{"compound": "In5As3S3", "space_group": "No. 25", "method": "r2SCAN+rVV10", "density ρ [g/cm³]": 4.83, "E_hull (compound itself excluded from the hull) [meV/atom]": 55, "atomisation energy per atom [eV per atom]": 3.37}
{"compound": "RbAg2Te2", "space_group": "No. 139", "method": "r2SCAN+rVV10", "density ρ [g/cm³]": 6.17, "E_hull (compound itself excluded from the hull) [meV/atom]": 29, "atomisation energy per atom [eV per atom]": 2.91, "electronic density of states at the Fermi level N(E_F) [per eV per atom]": 0.41}
{"compound": "stannite-type Cu2ZnSiTe4", "method": "r2SCAN+rVV10", "density ρ [g/cm³]": 5.79, "E_hull (compound itself excluded from the hull) [meV/atom]": 11, "atomisation energy per atom [eV per atom]": 3.29, "lab value": "density 5.77 g/cm³ (stannite, 300 K, X-ray)"}
{"compound": "Nb4WSe10", "space_group": "R3m", "method": "r2SCAN+rVV10", "density ρ [g/cm³]": 6.75, "E_hull (compound itself excluded from the hull) [meV/atom]": 13, "atomisation energy per atom [eV per atom]": 5.08, "electronic density of states at the Fermi level N(E_F) [per eV per atom]": 0.32}
{"compound": "cubic V3Si", "method": "DFT-r2SCAN", "density ρ [g/cm³]": 5.87, "E_hull (compound itself excluded from the hull) [meV/atom]": -38, "atomisation energy per atom [eV per atom]": 5.18, "electronic density of states at the Fermi level N(E_F) [per eV per atom]": 1.21, "lab value": "density 5.7 g/cm³ (298 K)"}
{"compound": "Sr3Nb5O15", "space_group": "No. 127", "method": "DFT-r2SCAN", "density ρ [g/cm³]": 5.24, "E_hull (compound itself excluded from the hull) [meV/atom]": 31, "atomisation energy per atom [eV per atom]": 6.58, "electronic density of states at the Fermi level N(E_F) [per eV per atom]": 0.11}
{"compound": "SrZn2O3", "space_group": "No. 31", "method": "DFT-r2SCAN", "density ρ [g/cm³]": 5.35, "E_hull (compound itself excluded from the hull) [meV/atom]": 77, "atomisation energy per atom [eV per atom]": 4.23}
{"compound": "LuWO4", "space_group": "No. 13", "method": "r2SCAN+U", "density ρ [g/cm³]": 9.93, "E_hull (compound itself excluded from the hull) [meV/atom]": 9}
{"compound": "La2MgMnO6", "space_group": "No. 14", "method": "DFT-r2SCAN", "density ρ [g/cm³]": 6.45, "E_hull (compound itself excluded from the hull) [meV/atom]": -75, "atomisation energy per atom [eV per atom]": 6.18}
{"compound": "Zr3V4Fe2", "space_group": "No. 2", "method": "DFT-r2SCAN", "density ρ [g/cm³]": 6.79, "E_hull (compound itself excluded from the hull) [meV/atom]": 1, "atomisation energy per atom [eV per atom]": 5.08, "electronic density of states at the Fermi level N(E_F) [per eV per atom]": 0.79}
{"compound": "Bi4InTe7", "space_group": "No. 164", "method": "r2SCAN+rVV10", "density ρ [g/cm³]": 7.50, "E_hull (compound itself excluded from the hull) [meV/atom]": 19, "atomisation energy per atom [eV per atom]": 2.81, "electronic density of states at the Fermi level N(E_F) [per eV per atom]": 0.33}
{"compound": "sulvanite-type Cu3TaSe4", "space_group": "P-43m", "method": "r2SCAN+rVV10", "density ρ [g/cm³]": 6.45, "E_hull (compound itself excluded from the hull) [meV/atom]": -67, "atomisation energy per atom [eV per atom]": 4.51}
{"compound": "Tb3Co2Ge4", "space_group": "No. 12", "method": "DFT-r2SCAN", "density ρ [g/cm³]": 8.65, "E_hull (compound itself excluded from the hull) [meV/atom]": 16, "electronic density of states at the Fermi level N(E_F) [per eV per atom]": 0.46}
{"compound": "Mg6MnS8", "space_group": "Fm-3m", "method": "DFT-r2SCAN", "density ρ [g/cm³]": 2.76, "E_hull (compound itself excluded from the hull) [meV/atom]": 14, "atomisation energy per atom [eV per atom]": 3.96}
{"compound": "HoMnGe", "space_group": "No. 62", "method": "DFT-r2SCAN", "density ρ [g/cm³]": 8.25, "E_hull (compound itself excluded from the hull) [meV/atom]": -18, "electronic density of states at the Fermi level N(E_F) [per eV per atom]": 0.48}
{"compound": "Er4Sb3", "space_group": "No. 220", "method": "r2SCAN+rVV10", "density ρ [g/cm³]": 9.27, "E_hull (compound itself excluded from the hull) [meV/atom]": 47, "electronic density of states at the Fermi level N(E_F) [per eV per atom]": 0.87}
{"compound": "CoOsS4", "space_group": "No. 14", "method": "DFT-r2SCAN", "density ρ [g/cm³]": 7.14, "E_hull (compound itself excluded from the hull) [meV/atom]": 10, "atomisation energy per atom [eV per atom]": 4.58, "electronic density of states at the Fermi level N(E_F) [per eV per atom]": 0.18}
{"compound": "Mg2Sn3O8", "space_group": "No. 186", "method": "DFT-r2SCAN", "density ρ [g/cm³]": 5.61, "E_hull (compound itself excluded from the hull) [meV/atom]": 67, "atomisation energy per atom [eV per atom]": 4.91}
{"compound": "Hf2Sb3Te", "space_group": "No. 8", "method": "DFT-r2SCAN", "density ρ [g/cm³]": 9.44, "E_hull (compound itself excluded from the hull) [meV/atom]": 27, "atomisation energy per atom [eV per atom]": 4.35, "electronic density of states at the Fermi level N(E_F) [per eV per atom]": 0.40}
{"compound": "HfMn3Pd12", "space_group": "P4/mmm", "method": "DFT-r2SCAN", "density ρ [g/cm³]": 11.13, "E_hull (compound itself excluded from the hull) [meV/atom]": 5, "atomisation energy per atom [eV per atom]": 4.57, "electronic density of states at the Fermi level N(E_F) [per eV per atom]": 0.63}
{"compound": "Rh3Sn2", "space_group": "No. 164", "method": "DFT-r2SCAN", "density ρ [g/cm³]": 10.17, "E_hull (compound itself excluded from the hull) [meV/atom]": 72, "atomisation energy per atom [eV per atom]": 4.88, "electronic density of states at the Fermi level N(E_F) [per eV per atom]": 0.28}
{"compound": "TiIn", "space_group": "No. 123", "method": "DFT-r2SCAN", "density ρ [g/cm³]": 6.98, "E_hull (compound itself excluded from the hull) [meV/atom]": -25, "atomisation energy per atom [eV per atom]": 3.80, "electronic density of states at the Fermi level N(E_F) [per eV per atom]": 0.38}
{"compound": "NaCl-type PaN", "method": "r2SCAN+rVV10", "density ρ [g/cm³]": 13.56, "E_hull (compound itself excluded from the hull) [meV/atom]": -194, "atomisation energy per atom [eV per atom]": 7.68, "electronic density of states at the Fermi level N(E_F) [per eV per atom]": 0.54}
{"compound": "ZnGaPS", "space_group": "R3m", "method": "optB86b-vdW", "density ρ [g/cm³]": 4.07, "E_hull (compound itself excluded from the hull) [meV/atom]": 22}
{"compound": "PuBr3-type DyCl3", "method": "r2SCAN+rVV10", "density ρ [g/cm³]": 4.75, "E_hull (compound itself excluded from the hull) [meV/atom]": -791, "lab value": "DyCl3 (C2/m): density 3.67 g/cm³ (273 K)"}
{"compound": "ZnAlPSe", "space_group": "R3m", "method": "DFT-r2SCAN", "density ρ [g/cm³]": 3.91, "E_hull (compound itself excluded from the hull) [meV/atom]": 9, "atomisation energy per atom [eV per atom]": 3.53}
{"compound": "As3Se4", "space_group": "No. 12", "method": "r2SCAN+rVV10", "density ρ [g/cm³]": 5.54, "E_hull (compound itself excluded from the hull) [meV/atom]": 123, "atomisation energy per atom [eV per atom]": 2.86, "electronic density of states at the Fermi level N(E_F) [per eV per atom]": 0.23}
{"compound": "SrMg2Ga2N4", "space_group": "P4/m", "method": "DFT-r2SCAN", "density ρ [g/cm³]": 4.78, "E_hull (compound itself excluded from the hull) [meV/atom]": -31, "atomisation energy per atom [eV per atom]": 4.17, "lab value": "SrMg2Ga2N4 (tetragonal, I4/m): density 4.77 g/cm³ (173 K, calculated from X-ray cell)"}
{"compound": "Rh4Pd2In2C", "space_group": "No. 123", "method": "DFT-r2SCAN", "density ρ [g/cm³]": 10.97, "E_hull (compound itself excluded from the hull) [meV/atom]": 41, "atomisation energy per atom [eV per atom]": 4.99, "electronic density of states at the Fermi level N(E_F) [per eV per atom]": 0.79}
{"compound": "CaV4S8", "space_group": "No. 8", "method": "DFT-r2SCAN", "density ρ [g/cm³]": 3.10, "E_hull (compound itself excluded from the hull) [meV/atom]": 28, "atomisation energy per atom [eV per atom]": 4.73}
{"compound": "Ho5SiSe5", "space_group": "No. 12", "method": "DFT-r2SCAN", "density ρ [g/cm³]": 7.35, "E_hull (compound itself excluded from the hull) [meV/atom]": -18, "electronic density of states at the Fermi level N(E_F) [per eV per atom]": 0.19}
{"compound": "Mg4ZnO5", "space_group": "No. 87", "method": "r2SCAN+rVV10", "density ρ [g/cm³]": 4.32, "E_hull (compound itself excluded from the hull) [meV/atom]": 13, "atomisation energy per atom [eV per atom]": 5.06}